Computed values

the gas-phase reaction TiCl3(OSiMe3) → TiCl3 + OSiMe3 by a collision-limit estimate on ωB97M-V//PBE0-D3(BJ) (remark: not checked against measurements; unsure, as CCSD(T) disagrees) => maximum possible log10 k∞ at 200 °C, k∞ in s⁻¹ -30.7, maximum possible log10 k∞ at 300 °C, k∞ in s⁻¹ -22.1, maximum possible log10 k∞ at 400 °C, k∞ in s⁻¹ -16.0
bare Ru(0001) versus amorphous SiO2 with 4.1 OH per nm², initial uptake of bis(cyclopentadienyl)ruthenium after the inhibitor bis(dimethylamino)dimethylsilane (100 Pa; a layer with a one-molecule gap in each cell wherever it stays), precursor at 10 Pa by transition-state theory on optB88-vdW//r2SCAN+rVV10 (no better than guessing on published processes) (remark: r2SCAN+rVV10 missed its lab check on sticking probabilities; first steps on ideal surfaces, not a film's selectivity; one patch of a glass that a learned potential made; the slab has a lower form; this approach missed its lab check on selectivity; uptake on Ru(0001) is rough; uptake on SiO2 may be too high) => log10 of the ratio of the uptake rate on Ru(0001) to that on SiO₂ at 150 °C 20.7, log10 of the ratio of the uptake rate on Ru(0001) to that on SiO₂ at 250 °C 17.6, log10 of the ratio of the uptake rate on Ru(0001) to that on SiO₂ at 350 °C 15.4
tetragonal (P42/nmc) HfO2 with Gd on 12.5% of the cation sites and Ta on 12.5% of the cation sites, stress-free, one quasi-random Hf24Gd4Ta4O64 cell by r2SCAN+rVV10 (remark: not checked against measurements; the tetragonal cell is distorted, and is tetragonal only on average; 4f levels left out) => computed VBM–CBM gap (counting any defect levels) 4.28 eV
clean TiN(100) slab, C atom (in C4F6; bonded to F and 2 C; one of 2 alike) of reacted octafluorocyclobutane (split into C4F6 (on Ti) and 2 × F (on Ti)), coverage 0.86 × 10¹⁴ cm⁻² by r2SCAN ΔSCF on r2SCAN+rVV10 geometries (remark: not checked against measurements; other products may be lower; a charge-transfer final state, so the main line may lie higher) => core-level C 1s binding-energy shift (relative to C bonded to 2 F and 2 C in gaseous C4F8, after adding the adsorbate-free surface's work function) -6.49 eV, final-state (screening) part of the C 1s shift (relative to C bonded to 2 F and 2 C in gaseous C4F8, after adding the adsorbate-free surface's work function) -3.68 eV
CH₃NHCH* → CH₃NHC* + H* on Co(0001) by rev-vdW-DF2 => C-H bond length in the transition state (breaking bond) 1.44 Å, ν‡ (magnitude of the imaginary frequency, fixed slab) 522 cm^-1, q_ads(TS), net Bader charge -0.26 e, ΔZPE‡ (forward) -0.12 eV
CCCCC(a) → CCC(a) + C2(a) on the rhodium (211) surface by harmonic transition-state theory on r2SCAN+rVV10//rev-vdW-DF2 (remark: the same calculation in rev-vdW-DF2 missed its lab check on barriers; the slab's lower magnetic state isn't used) => log10 of the forward rate coefficient in s⁻¹ at 200 °C 2.9, log10 of the forward rate coefficient in s⁻¹ at 300 °C 4.7, log10 of the forward rate coefficient in s⁻¹ at 400 °C 6.1, common logarithm of the rate constant of the back reaction in s⁻¹ per site, at 300 °C and unit coverages -3.3
one Hf atom on a free-standing 1H-WS₂ sheet with an O impurity on one S site of the upper surface by RPBE on r2SCAN+rVV10 geometries (remark: the same calculation in r2SCAN+rVV10 missed its lab check) => penetration transition-state energy vs. free atom 1.38 eV, energy of the penetration transition state referenced to the adatom on the pristine sheet 2.71 eV
reaction AlCl₂(SH)(g) + e⁻ → AlCl(SH)⁺(g) + Cl⁻(g) + e⁻ by CCSD(T)//ωB97X-D3(BJ) (remark: not checked against measurements) => Eth (thermochemical, 0 K) 8.94 eV
bare Cu(111), reaction Hf(NEtMe)4 → C12H31HfN4* + H* (by C-H scission; Hf(NEtMe)4 = tetrakis(ethylmethylamido)hafnium) at a full inhibitor layer of ethanol (bound by EtOH → C2H5O* + ½ H2; 4.7 per nm²), 1.48 nm² cell by r2SCAN+rVV10 (remark: not checked against measurements; the inhibitors move aside, over an unknown barrier) => reaction energy with the products still adsorbed, referenced to the separated reactants 0.23 eV
cubic gallium arsenide, Ga-site Au (Au_Ga) by DD-RSH-CAM (remark: this charge state isn't settled) => dNN(Au–As) at q = +1 2.46 Å, Δr(Au) from the lattice site, q = +1 0.09 Å
gas-phase reaction Hf(NMe2)4(NCMe) → Hf(NMe2)4 + MeCN, NCMe: acetonitrile by ωB97M(2)//PBE0-D3(BJ) (remark: not checked against measurements) => BDE_298 29.0 kJ/mol
amorphous SiO2 with 4.1 OH per nm², reaction O-H* + Ru(chd)(CO)3 → O-Ru(CO)3(chd·H)* (Ru(chd)(CO)3 = tricarbonyl(1,3-cyclohexadiene)ruthenium) at a full inhibitor layer of bis(dimethylamino)dimethylsilane (bound by SiMe2(NMe2)2 + H* → SiC4H12N* + C2H7N; 2.1 per nm²), 1.45 nm² cell, gas at 10 Pa by transition-state theory on r2SCAN+rVV10 (remark: not checked against measurements; from a constrained structure, not a true saddle; one patch of a glass that a learned potential made; the final products' energy is unknown; the slab has a lower form; with estimated vibrations) => common logarithm of the net per-site reaction rate in s⁻¹ at 150 °C, competition from other reactions ignored -46.1, common logarithm of the net per-site reaction rate in s⁻¹ at 250 °C, competition from other reactions ignored -37.6, common logarithm of the net per-site reaction rate in s⁻¹ at 350 °C, competition from other reactions ignored -31.8